Relaxed structures from a DFT study of interstitial H near the interface of Al2O3 on In-terminated InP(001)

They can include metastable forms and reference structures, such as a clean host or a free molecule. Learned potentials proposed many of the starting structures, and made any amorphous part.

A periodic cell (Al58H3In56O98P48, charge -1), relaxed in r2SCAN:
263
Lattice="11.8136 0 0 0 11.8136 0 0.3338 0.4991 31.6408" pbc="T T T"
In 0.473 0.173 0.004
O 7.895 10.8 0.085
In 9.02 3.13 0.193
In 11.513 6.221 0.237
In 2.754 3.468 0.388
In 6.085 0.042 0.461
In 2.91 9.091 1.003
In 8.991 9.246 1.059
P 7.372 1.851 1.695
P 4.35 5.023 1.66
P 1.463 1.761 1.808
P 10.238 4.691 1.805
P 7.186 7.666 1.775
P 1.272 7.486 1.895
P 10.643 10.889 1.896
P 4.491 10.695 2.038
In 5.776 3.432 3.048
In 8.887 0.374 3.226
In 11.786 3.239 3.247
In 8.704 6.225 3.21
In 2.92 0.41 3.37
In 2.877 6.094 3.355
In 5.974 9.117 3.429
In 11.811 9.194 3.362
P 4.485 1.881 4.725
P 7.301 4.714 4.719
P 10.273 7.66 4.731
P 10.302 1.825 4.785
P 1.392 4.674 4.841
P 4.347 7.683 4.799
P 1.518 10.642 4.825
P 7.435 10.711 4.786
In 11.79 0.315 6.216
In 5.919 0.365 6.207
In 2.958 3.248 6.24
In 8.806 3.293 6.214
In 5.87 6.207 6.207
In 11.752 6.217 6.234
In 8.862 9.171 6.222
In 2.967 9.174 6.302
P 1.478 1.765 7.716
P 7.383 1.802 7.74
P 4.426 4.728 7.724
P 10.295 4.736 7.729
P 1.451 7.68 7.723
P 7.369 7.687 7.693
P 10.341 10.633 7.714
P 4.461 10.68 7.723
In 2.954 0.301 9.189
In 8.868 0.3 9.171
In 5.908 3.273 9.195
In 11.806 3.251 9.158
In 2.944 6.202 9.165
In 8.842 6.228 9.178
In 5.914 9.167 9.169
In 11.804 9.159 9.185
P 1.463 4.737 10.65
P 4.453 7.652 10.647
P 4.437 1.781 10.666
P 10.362 1.755 10.664
P 7.396 4.745 10.676
P 10.349 7.666 10.675
P 1.466 10.634 10.666
P 7.407 10.62 10.659
In 5.953 0.317 12.105
In 2.946 3.265 12.096
In 8.902 3.268 12.099
In 2.933 9.107 12.065
In 8.872 9.136 12.127
In 11.816 0.278 12.167
In 5.939 6.211 12.157
In 11.82 6.189 12.157
P 4.442 10.58 13.475
P 1.473 1.821 13.6
P 7.443 1.806 13.576
P 4.449 4.699 13.594
P 10.375 4.682 13.65
P 1.491 7.676 13.633
P 10.318 10.595 13.64
P 7.472 7.63 13.66
In 3.01 0.283 14.897
In 5.966 9.212 14.965
In 8.895 0.346 15.079
In 5.92 3.214 15.06
In 2.973 6.156 15.05
In 11.744 9.062 15.118
In 11.821 3.226 15.181
In 8.928 6.109 15.176
P 4.635 1.488 16.431
P 4.6 7.612 16.433
P 1.401 10.762 16.367
P 7.275 10.788 16.475
P 7.41 4.592 16.639
P 1.555 4.72 16.597
P 10.398 1.678 16.674
P 10.486 7.467 16.743
In 2.96 9.14 17.431
In 8.814 9.135 17.533
In 3.043 2.948 17.63
In 6.304 6.453 17.948
In 0.318 0.433 18.179
In 8.831 3.018 18.174
In 6.047 0.355 18.436
O 1.5 7.947 18.354
In 0.461 6.17 18.458
O 7.296 8.114 18.594
O 1.521 2.016 18.761
O 7.795 1.39 19.126
O 4.443 3.29 19.134
H 9.583 4.105 19.294
O 2.67 10.14 19.308
O 8.625 10.229 19.368
O 4.312 0.652 19.731
O 3.376 5.962 19.655
Al 1.317 8.987 19.743
O 5.625 10.22 19.818
O 0.709 4.577 19.894
O 6.068 5.803 19.948
Al 7.135 9.288 19.922
Al 4.598 4.794 19.977
O 11.418 9.316 19.993
O 11.55 11.76 20.108
Al 1.116 2.896 20.218
Al 10.107 10.639 20.325
Al 3.978 10.818 20.315
O 11.723 6.917 20.622
Al 4.368 2.2 20.716
Al 7.96 1.379 20.935
O 11.397 2.442 20.962
O 6.243 2.132 21.096
Al 3.078 6.774 21.132
O 2.257 8.293 21.091
O 2.588 2.897 21.209
O 9.526 0.422 21.33
Al 0.444 5.464 21.383
O 7.154 8.206 21.376
Al 6.191 6.686 21.519
Al 10.961 8.314 21.494
O 4.748 3.977 21.562
O 9.563 9.533 21.617
O 8.522 3.024 21.675
Al 11.363 0.787 21.812
O 3.187 10.598 21.985
Al 10.251 3.225 22.102
Al 6.678 3.632 22.097
O 2.107 5.611 22.126
O 4.531 6.872 22.128
O 7.288 11.895 22.096
O 4.262 1.128 22.307
O 10.925 4.848 22.383
O 1.244 0.856 22.526
O 6.903 5.398 22.519
Al 3.058 4.029 22.576
O 9.858 7.354 22.618
Al 2.154 9.212 22.624
Al 8.46 8.532 22.669
O 0.334 9.021 22.679
Al 5.938 1.015 22.768
Al 8.934 11.461 22.987
Al 2.854 12.086 22.977
O 10.828 11.425 23.226
O 10.976 2.218 23.382
O 6.468 2.622 23.539
Al 10.245 5.985 23.627
O 1.6 3.674 23.746
O 2.877 8.054 23.783
Al 1.048 1.98 23.945
O 4.144 4.69 23.855
O 8.518 9.938 23.86
Al 3.807 6.507 23.962
O 7.599 7.652 24.003
Al 11.761 10.182 23.99
O 8.781 1.08 24.107
Al 7.219 5.961 24.213
O 1.78 10.291 24.235
O 8.92 5.128 24.367
O 2.786 1.195 24.515
O 6.113 12.181 24.538
O 11.714 6.304 24.59
Al 7.276 1.685 24.77
Al 1.18 5.046 24.866
O 5.303 6.781 24.851
Al 10.283 1.546 25.028
Al 2.399 8.933 25.25
Al 8.164 8.893 25.278
O 12.062 1.321 25.371
Al 5.039 4.501 25.373
O 6.784 4.693 25.369
O 2.622 5.891 25.384
O 10.982 9.499 25.415
O 6.345 9.501 25.575
O 9.445 7.514 25.732
Al 8.529 4.051 25.801
O 10.217 3.236 25.878
Al 11.374 7.708 25.866
Al 3.67 1.357 26.049
Al 5.39 8.097 26.049
Al 6.03 11.181 26.009
O 4.626 2.902 26.103
O 7.803 2.433 26.22
O 1.038 4.224 26.434
O 1.247 8.259 26.368
O 3.728 8.709 26.361
O 9.716 12.166 26.395
O 4.528 11.753 26.702
O 8.575 9.642 26.904
Al 10.263 10.447 26.899
Al 0.735 0.906 26.987
O 4.556 5.262 27.012
Al 2.646 5.034 27.142
Al 11.396 3.527 27.201
O 11.119 6.531 27.23
Al 9.355 6.583 27.227
O 6.61 7.377 27.184
O 12.044 11.101 27.242
O 2.372 1.403 27.285
O 8.744 4.955 27.325
O 6.899 12.011 27.354
Al 8.436 1.126 27.474
Al 2.596 8.036 27.755
Al 4.871 3.577 27.877
O 11.508 1.934 27.98
O 1.94 6.367 28.099
Al 7.583 8.726 28.154
O 3.116 3.743 28.336
Al 5.648 6.237 28.273
O 4.176 7.458 28.502
O 10.774 9.405 28.489
Al 5.352 12.097 28.511
O 4.886 2.007 28.605
O 8.854 2.478 28.621
O 6.316 4.494 28.558
Al 0.302 6.059 28.579
O 8.871 7.458 28.638
O 6.058 9.593 28.599
Al 8.089 4.072 28.767
O 11.691 4.363 28.783
O 1.966 9.48 28.848
Al 0.372 10.378 28.828
Al 3.055 1.901 28.927
O 9.192 11.927 28.936
Al 10.489 1.313 29.344
O 3.668 11.889 29.3
Al 5.151 8.454 29.578
Al 10.14 8.23 29.676
O 11.539 7.053 29.843
O 8.312 9.46 29.818
O 6.212 7.055 29.858
O 11.698 11.758 29.866
Al 3.006 10.455 29.96
Al 8.003 11.237 29.999
O 6.418 12.008 30.003
O 1.73 2.14 30.107
Al 0.554 3.468 30.194
O 8.642 4.726 30.262
H 7.831 8.972 30.506
O 10.904 2.463 30.729
O 4.144 9.31 30.701
H 4.195 3.156 30.928
O 1.218 4.764 31.194
O 10.278 8.408 31.425
O 2.065 10.827 31.387
In 7.042 5.925 31.571

A periodic cell (Al58H3In56O98P48, charge -1), relaxed in r2SCAN:
263
Lattice="11.8136 0 0 0 11.8136 0 0.3338 0.4991 31.6408" pbc="T T T"
In 6.565 5.309 -0.003
H 9.088 6.715 0.06
In 9.012 3.077 0.225
In 5.95 0.126 0.293
In 11.76 5.964 0.26
In 2.763 3.209 0.434
In 8.652 9.124 0.802
In 2.913 9.081 0.942
P 7.339 1.774 1.664
P 4.292 4.851 1.664
P 10.458 10.659 1.686
P 1.359 1.627 1.847
P 10.255 4.628 1.826
P 7.055 7.492 1.82
P 1.311 7.446 1.862
P 4.477 10.692 1.981
In 8.843 0.232 3.129
In 5.763 3.314 3.07
In 8.686 6.155 3.23
In 11.731 3.145 3.287
In 2.873 6.034 3.341
In 11.704 9.117 3.257
In 2.874 0.296 3.371
In 5.912 9.086 3.395
P 10.232 1.687 4.746
P 4.431 1.789 4.723
P 7.275 4.63 4.719
P 10.247 7.596 4.72
P 1.37 4.61 4.821
P 4.318 7.622 4.783
P 1.422 10.535 4.772
P 7.4 10.637 4.763
In 11.748 0.23 6.2
In 5.882 0.286 6.196
In 2.926 3.185 6.235
In 8.769 3.184 6.196
In 5.846 6.145 6.193
In 11.725 6.146 6.221
In 8.828 9.108 6.209
In 2.893 9.095 6.268
P 1.435 1.697 7.695
P 7.338 1.726 7.738
P 4.394 4.674 7.714
P 10.257 4.656 7.699
P 1.406 7.612 7.722
P 7.337 7.627 7.683
P 4.402 10.602 7.692
P 10.3 10.568 7.715
In 11.774 3.193 9.147
In 2.922 0.244 9.173
In 8.835 0.242 9.174
In 5.878 3.22 9.188
In 2.915 6.148 9.163
In 8.817 6.163 9.16
In 5.873 9.114 9.153
In 11.77 9.103 9.187
P 1.426 4.688 10.643
P 4.418 7.608 10.645
P 4.402 1.73 10.657
P 10.329 1.709 10.661
P 7.366 4.697 10.669
P 10.312 7.61 10.67
P 1.435 10.588 10.661
P 7.363 10.569 10.654
In 5.925 0.281 12.108
In 2.92 3.226 12.091
In 8.878 3.231 12.101
In 2.91 9.075 12.071
In 8.841 9.094 12.122
In 11.792 0.24 12.166
In 5.915 6.175 12.152
In 11.794 6.15 12.16
P 4.415 10.553 13.488
P 1.446 1.79 13.598
P 7.417 1.776 13.581
P 4.421 4.668 13.589
P 1.462 7.648 13.637
P 10.286 10.562 13.634
P 10.346 4.652 13.658
P 7.439 7.601 13.661
In 2.988 0.267 14.909
In 5.95 9.195 14.978
In 8.882 0.325 15.087
In 5.899 3.198 15.065
In 2.958 6.136 15.053
In 11.721 9.049 15.122
In 11.807 3.204 15.187
In 8.895 6.086 15.18
P 4.611 1.483 16.444
P 4.578 7.6 16.445
P 1.367 10.759 16.376
P 7.258 10.778 16.49
P 1.536 4.709 16.602
P 10.386 1.662 16.686
P 7.372 4.59 16.655
P 10.447 7.459 16.746
In 2.933 9.134 17.432
In 8.798 9.139 17.571
In 3.04 2.957 17.656
In 6.285 6.467 17.981
In 0.32 0.446 18.212
In 8.82 3.024 18.171
O 1.463 7.949 18.349
In 6.033 0.369 18.45
In 0.41 6.177 18.44
O 7.27 8.132 18.631
O 1.525 2.029 18.799
O 7.784 1.404 19.133
O 4.436 3.319 19.161
H 9.594 4.128 19.262
O 2.636 10.154 19.297
O 8.611 10.241 19.404
O 4.29 0.683 19.732
O 3.44 6.025 19.682
Al 1.275 8.99 19.737
O 5.603 10.245 19.828
O 0.735 4.617 19.891
Al 4.619 4.818 20.006
O 6.1 5.816 19.989
Al 7.115 9.315 19.955
O 11.373 9.335 19.994
O 11.552 11.777 20.14
Al 1.127 2.933 20.245
Al 3.945 10.846 20.303
Al 10.09 10.674 20.357
O 11.704 6.954 20.629
Al 4.353 2.222 20.741
Al 7.96 1.4 20.943
O 11.39 2.485 20.959
O 6.237 2.147 21.106
O 2.246 8.319 21.076
O 2.597 2.961 21.247
Al 3.118 6.829 21.157
O 9.519 0.455 21.337
Al 0.476 5.513 21.376
O 7.163 8.242 21.416
Al 10.932 8.341 21.506
O 4.771 4.011 21.596
Al 6.211 6.718 21.555
O 8.521 3.057 21.669
O 9.55 9.587 21.683
Al 11.35 0.838 21.826
O 3.162 10.639 21.961
Al 10.251 3.275 22.101
Al 6.681 3.651 22.104
O 2.128 5.664 22.119
O 7.287 11.908 22.099
O 4.563 6.971 22.177
O 4.255 1.139 22.314
O 10.96 4.888 22.373
O 1.234 0.918 22.527
O 6.947 5.417 22.528
Al 3.088 4.112 22.616
Al 2.13 9.262 22.583
O 9.846 7.38 22.654
Al 8.447 8.566 22.735
O 0.317 9.062 22.664
Al 5.936 1.041 22.763
Al 8.916 11.466 23.01
Al 2.829 12.114 22.995
O 10.806 11.477 23.239
O 10.972 2.267 23.382
O 6.484 2.645 23.545
Al 10.318 6.011 23.636
O 1.627 3.746 23.789
O 2.822 8.12 23.774
Al 1.055 2.048 23.945
O 4.171 4.847 23.863
O 8.472 9.951 23.936
Al 3.823 6.646 24.017
Al 11.744 10.23 23.963
O 8.784 1.097 24.122
O 7.562 7.652 24.052
Al 7.406 5.928 24.183
O 1.762 10.411 24.159
O 9.014 5.089 24.355
O 2.789 1.292 24.502
O 6.113 12.197 24.511
O 11.769 6.343 24.6
Al 7.278 1.702 24.778
Al 1.222 5.089 24.935
Al 10.296 1.569 25.036
O 5.162 6.864 25.125
Al 2.365 9.081 25.195
O 12.076 1.375 25.369
Al 5.045 4.805 25.433
O 6.829 4.803 25.398
Al 8.096 8.883 25.374
O 11.011 9.528 25.393
O 2.661 5.927 25.483
O 9.486 7.494 25.734
Al 8.566 4.044 25.824
O 6.32 9.517 25.754
O 10.247 3.247 25.9
Al 11.408 7.755 25.871
Al 3.662 1.54 26.027
Al 5.976 11.227 25.979
O 4.583 3.12 26.109
O 7.802 2.453 26.231
O 1.274 8.323 26.324
O 3.676 9.038 26.283
Al 5.297 8.175 26.381
O 9.74 12.183 26.407
O 1.051 4.301 26.512
O 4.524 11.931 26.677
Al 10.316 10.462 26.886
Al 0.74 0.995 26.994
O 8.675 9.615 26.955
Al 2.68 5.141 27.218
O 4.618 5.393 27.178
Al 9.449 6.563 27.228
O 11.218 6.576 27.247
O 12.082 11.172 27.21
O 2.37 1.54 27.275
Al 11.391 3.604 27.254
O 8.858 4.931 27.341
O 6.816 7.443 27.314
O 6.876 12.025 27.307
Al 8.432 1.089 27.494
Al 2.639 8.23 27.667
Al 4.89 3.69 27.886
O 11.529 2.003 28.033
O 2.071 6.539 28.17
O 4.447 7.868 28.159
Al 5.87 6.225 28.282
Al 7.912 8.7 28.343
Al 5.343 0.465 28.444
O 3.129 3.854 28.413
O 10.941 9.325 28.403
O 6.443 4.48 28.53
O 4.871 2.136 28.603
O 8.929 2.464 28.608
Al 0.403 6.185 28.623
O 9.033 7.324 28.714
Al 8.189 4.056 28.788
O 11.73 4.475 28.836
O 2.029 9.58 28.795
Al 0.424 10.415 28.773
Al 3.053 1.987 28.921
O 9.086 11.902 28.945
O 6.536 9.635 29.03
Al 10.404 1.293 29.326
O 3.683 11.971 29.257
Al 5.306 8.506 29.605
Al 10.205 8.269 29.698
O 11.666 11.749 29.825
O 5.993 6.91 29.939
O 11.729 7.195 29.936
O 8.809 9.419 29.917
Al 3.053 10.525 29.92
Al 7.816 10.949 29.864
O 6.393 12.124 29.883
O 1.749 2.15 30.127
Al 0.533 3.435 30.169
O 8.699 4.7 30.297
O 4.17 9.335 30.623
O 10.897 2.431 30.73
H 4.292 2.782 31.135
O 1.286 4.661 31.218
O 2.076 10.837 31.339
In 0.73 0.622 31.621
O 10.097 7.9 31.579
O 7.886 11.152 31.637

A periodic cell (Al58H3In56O98P48, net moment 1 μB), relaxed in r2SCAN:
263
Lattice="11.8136 0 0 0 11.8136 0 0.3338 0.4991 31.6408" pbc="T T T"
O 7.375 10.681 0.039
H 9.121 6.677 0.071
In 0.253 11.775 0.131
In 5.739 0.273 0.22
In 2.7 2.908 0.337
In 9.025 3.038 0.267
In 11.783 5.977 0.25
In 8.534 9.112 0.677
In 2.917 9.088 0.934
P 4.324 4.574 1.489
P 7.364 1.694 1.647
P 10.374 10.518 1.708
P 10.278 4.613 1.806
P 1.361 7.407 1.835
P 7.077 7.384 1.779
P 1.306 1.497 1.885
P 4.502 10.643 1.986
In 8.828 0.175 3.133
In 5.818 3.178 3.075
In 2.96 5.938 3.197
In 8.71 6.081 3.238
In 11.718 3.099 3.28
In 11.712 9.019 3.26
In 2.882 0.185 3.388
In 5.879 8.994 3.356
P 10.235 1.624 4.731
P 4.433 1.71 4.708
P 1.44 4.554 4.727
P 7.272 4.566 4.702
P 4.329 7.503 4.731
P 10.253 7.52 4.716
P 7.4 10.53 4.717
P 1.404 10.453 4.771
In 5.892 0.193 6.171
In 11.75 0.171 6.199
In 2.94 3.127 6.214
In 8.772 3.119 6.187
In 5.858 6.073 6.196
In 11.774 6.063 6.177
In 2.896 8.995 6.23
In 8.838 9.045 6.205
P 1.446 1.645 7.669
P 7.339 1.651 7.708
P 4.397 4.611 7.701
P 10.284 4.594 7.657
P 1.416 7.537 7.7
P 7.345 7.567 7.667
P 4.402 10.515 7.651
P 10.303 10.511 7.702
In 2.936 0.18 9.143
In 11.786 3.137 9.136
In 8.844 6.104 9.134
In 5.88 9.056 9.143
In 8.84 0.188 9.168
In 5.887 3.154 9.172
In 2.927 6.09 9.161
In 11.783 9.043 9.169
P 4.405 1.672 10.633
P 10.334 1.661 10.644
P 1.43 4.637 10.631
P 7.379 4.644 10.635
P 4.424 7.559 10.633
P 10.321 7.559 10.65
P 1.444 10.537 10.634
P 7.363 10.52 10.639
In 5.931 0.238 12.1
In 11.805 0.195 12.149
In 2.931 3.177 12.077
In 8.886 3.189 12.09
In 5.932 6.125 12.134
In 2.92 9.036 12.062
In 8.849 9.047 12.106
In 11.804 6.108 12.152
P 4.418 10.519 13.48
P 7.418 1.742 13.569
P 1.452 1.752 13.583
P 4.43 4.628 13.571
P 10.348 4.618 13.645
P 1.467 7.615 13.625
P 7.443 7.564 13.646
P 10.292 10.524 13.613
In 2.995 0.237 14.906
In 2.972 6.107 15.039
In 5.96 9.164 14.971
In 8.889 0.289 15.07
In 5.907 3.17 15.062
In 11.729 9.023 15.114
In 11.815 3.174 15.173
In 8.901 6.058 15.172
P 4.608 1.465 16.447
P 4.58 7.579 16.44
P 1.369 10.74 16.371
P 7.26 10.759 16.479
P 1.54 4.689 16.587
P 10.388 1.635 16.669
P 7.374 4.574 16.652
P 10.445 7.443 16.739
In 2.939 9.12 17.432
In 8.802 9.13 17.574
In 3.042 2.947 17.66
In 6.296 6.461 17.98
In 0.33 0.442 18.205
In 8.827 3.005 18.153
In 6.032 0.364 18.45
In 0.415 6.173 18.416
O 1.459 7.948 18.351
O 7.269 8.132 18.635
O 1.516 2.038 18.806
O 7.769 1.412 19.14
O 4.428 3.339 19.166
H 9.615 4.09 19.252
O 2.631 10.162 19.288
O 8.602 10.252 19.399
O 4.289 0.703 19.742
O 3.436 6.051 19.682
Al 1.264 8.996 19.732
O 5.597 10.262 19.82
O 0.725 4.638 19.89
Al 7.108 9.325 19.948
Al 4.611 4.841 20.006
O 6.098 5.831 19.996
O 11.365 9.36 19.989
O 11.537 11.8 20.135
Al 1.119 2.954 20.247
Al 3.934 10.864 20.295
Al 10.076 10.694 20.352
O 11.705 6.987 20.637
Al 4.349 2.247 20.744
Al 7.951 1.433 20.948
O 11.387 2.509 20.978
O 6.232 2.185 21.12
O 2.24 8.348 21.08
Al 3.112 6.858 21.154
O 9.51 0.486 21.341
O 2.588 2.989 21.252
Al 0.472 5.543 21.371
O 7.157 8.271 21.422
Al 10.926 8.369 21.508
O 4.762 4.046 21.602
Al 6.205 6.745 21.555
O 8.516 3.092 21.677
O 9.547 9.615 21.684
Al 11.343 0.852 21.806
O 3.145 10.68 21.956
Al 10.245 3.305 22.108
Al 6.68 3.693 22.108
O 2.122 5.695 22.121
O 7.285 11.958 22.126
O 4.557 7.002 22.177
O 4.25 1.182 22.326
O 10.954 4.921 22.374
O 1.215 0.956 22.531
O 6.947 5.458 22.545
Al 3.082 4.145 22.615
Al 2.12 9.3 22.58
O 9.838 7.415 22.665
Al 8.442 8.607 22.739
O 0.308 9.099 22.669
Al 5.932 1.096 22.775
Al 8.911 11.521 23.026
Al 2.816 12.157 22.986
O 10.8 11.523 23.244
O 10.955 2.335 23.42
O 6.484 2.702 23.561
Al 10.315 6.04 23.63
O 1.62 3.786 23.798
O 2.821 8.166 23.774
Al 1.028 2.093 23.942
O 4.164 4.886 23.866
O 8.476 9.999 23.944
Al 3.821 6.689 24.004
Al 11.735 10.271 23.963
O 7.567 7.702 24.071
O 8.778 1.139 24.165
Al 7.409 5.978 24.195
O 1.751 10.45 24.166
O 9.018 5.147 24.398
O 6.102 0.448 24.524
O 2.77 1.329 24.499
O 11.751 6.39 24.613
Al 7.271 1.764 24.802
Al 1.21 5.137 24.93
Al 10.284 1.642 25.064
O 5.163 6.915 25.112
Al 2.358 9.119 25.195
O 12.062 1.44 25.388
Al 5.048 4.843 25.418
O 6.829 4.861 25.423
Al 8.107 8.936 25.381
O 11.002 9.584 25.406
O 2.646 5.982 25.47
O 9.471 7.562 25.779
O 6.324 9.571 25.765
Al 8.557 4.113 25.876
Al 11.393 7.801 25.879
Al 3.658 1.582 26.002
O 10.235 3.311 25.96
Al 5.981 11.281 25.978
O 4.59 3.155 26.101
O 7.794 2.515 26.265
O 1.264 8.371 26.332
O 3.671 9.074 26.291
Al 5.3 8.223 26.359
O 9.749 0.449 26.465
O 1.042 4.368 26.524
O 4.524 11.985 26.681
Al 10.318 10.523 26.892
Al 0.734 1.049 26.999
O 8.674 9.686 26.977
O 4.603 5.445 27.149
Al 2.674 5.201 27.195
O 12.079 11.228 27.227
O 2.367 1.59 27.263
Al 11.4 3.666 27.282
Al 9.433 6.622 27.263
O 11.203 6.623 27.265
O 6.819 7.498 27.33
O 6.879 12.084 27.3
O 8.823 4.997 27.417
Al 8.421 1.163 27.532
Al 2.635 8.278 27.665
Al 4.874 3.744 27.863
O 11.572 2.07 28.087
O 2.079 6.59 28.169
O 4.464 7.897 28.164
Al 5.822 6.294 28.267
Al 7.917 8.759 28.343
Al 5.331 0.529 28.417
O 3.124 3.91 28.384
O 10.933 9.389 28.43
O 6.391 4.55 28.545
O 4.867 2.204 28.622
Al 0.413 6.241 28.622
O 8.921 2.555 28.665
Al 8.116 4.119 28.849
O 9.029 7.394 28.757
O 2.032 9.628 28.794
Al 0.431 10.464 28.781
Al 3.061 2.035 28.879
O 11.726 4.535 28.871
O 9.069 11.982 29.004
O 6.566 9.671 29.067
O 3.662 12.026 29.243
Al 10.411 1.348 29.347
Al 5.309 8.565 29.604
Al 10.227 8.32 29.726
O 11.697 11.816 29.842
O 6.373 12.184 29.839
O 11.755 7.253 29.938
Al 3.046 10.581 29.92
Al 7.777 11.025 29.905
O 5.972 6.951 29.957
O 8.842 9.5 30.004
O 1.92 2.321 30.221
Al 0.55 3.478 30.188
O 8.387 4.706 30.481
O 4.172 9.392 30.609
O 10.911 2.478 30.742
O 1.283 4.671 31.271
O 2.06 10.838 31.348
H 4.566 2.134 31.602
In 6.773 5.902 31.636
O 10.109 7.88 31.588
